DFT results

Within B3LYP-D4/C-PCM, the first intermediate in the cleavage of the W–O bond of the WO3 cluster model WO2(OH)-OWO2OH by H3PO4 in aqueous solution (no further explicit waters, etchant at 1 mol/L, a path on which the metal first binds the new group; at this point: with the bond whole and a new group other than water on the metal) is found to have a tungsten–oxygen separation along the bond to the leaving group of 1.934 Å.
Within B3LYP-D4/C-PCM, the second activated complex formed as H3PO4 splits the tungsten–oxygen bond of WO2(OH)-OWO2OH (a cluster mimicking WO3) in aqueous solution (6 further explicit waters, etchant at 1 mol/L, a path on which the metal first binds the new group; at this point: W-O breaks) (remark: the vibrations don't confirm a saddle) is found to have a tungsten–oxygen separation along the bond to the leaving group of 3.023 Å and a magnitude of the imaginary frequency ν‡ of 13 cm^-1.